DFT results

MgLaCu2 [Fm-3m], +3.6% biaxial strain in the (111) plane by LDA → volume 19.6 Å³ per atom
LuLiSSe [R-3m] by r2SCAN → density 5.719 g/cm³, mean distance to the nearest neighbour 2.595 Å, lattice constant a 4.265 Å, lattice constant c 32.40 Å, mean distance from the Li site to its 7 nearest neighbours 2.787 Å
CuV2O6 [P-1], -1% uniaxial strain along [001] by HSE06 → net magnetic moment 0.11 μB per atom
Al6Si5 [R-3c], -2.4% biaxial strain in the (0001) plane, other dimensions held by HSE06 → calculated band gap 0.79 eV
TeS2 [P-3m1], +3% biaxial strain in the (0001) plane by PET-OMat-S+D3(BJ) (machine-learned potential) → volume 24.6 Å³ per atom
YAgS2 [P-3m1], on the lattice of YAgSe2 by EV93 → mean electronic relative permittivity 6.629, long-wavelength refractive index (mean over directions) 2.575, birefringence (extraordinary less ordinary index) -0.069
Ti3S5Se [R3] by LDA → volume 17.7 Å³ per atom
wurtzite-derived Zn3MoN4 by TASK → calculated band gap 2.73 eV
Y3RuZn2 [P4/mmm] by PET-OMat-S (machine-learned potential) (remark: without LO-TO splitting) → highest zone-center phonon frequency 190 cm⁻¹
V2IrCu [P4/mmm] by r2SCAN+SOC → density of states within about 0.2 eV of the Fermi level 1.231 states/eV per atom, mean Fermi velocity 3.122 10⁵ m/s
CsRb5OTe2 [Cm] by AK13 → mean electronic relative permittivity 3.161, long-wavelength refractive index (mean over directions) 1.778
ScPdSn [F-43m], on the lattice of ScNiSn by r2SCAN → density of states within about 0.2 eV of the Fermi level 0.818 states/eV per atom, mean Fermi velocity 3.812 10⁵ m/s
Cs2Rb2AuBr3 [Cmmm] by r2SCAN+D4 → formation energy -1.64 eV per atom
BaAgAl2 [R-3m] by r2SCAN → resistivity at 300 K 34.9 μΩ cm
RbKS5 [Cm] by PBEsol (remark: without LO-TO splitting) → highest zone-center phonon frequency 489 cm⁻¹
CaHfIrAl [F-43m] by BEEF-vdW → formation energy -0.43 eV per atom